filled skutterudite CeOs4Sb12: theory against experiment

Band gap. Calculations give 0.00 eV with r²SCAN. Measurements give 0.03 eV (filled skutterudite, NMR) and 0.03 eV (optical gap, filled skutterudite, optical).